PET-MAD-S 1.6 (machine-learned potential) run on SnPd2Cu (P4/mmm) finished: V/N = 15.4 A^3/atom
DFT (PBEsol) run on Mg₂PbSe₂Te (P3m1) finished: CBM effective mass = 0.25 m_0
HISS run on AuNiBa₆ (P3̄1c), +2.25% shear strain between [1-100] and [0001] finished: D(E) averaged from about 0.4 eV below to about 0.4 eV above EF = 0.761 states/eV per atom
r2SCAN meta-GGA run on MoCrNb₂ (P4/mmm) finished: D(E) averaged from about 0.2 eV below to about 0.2 eV above EF = 0.743 states/eV per atom, mean carrier speed at the Fermi energy = 6.247 10⁵ m/s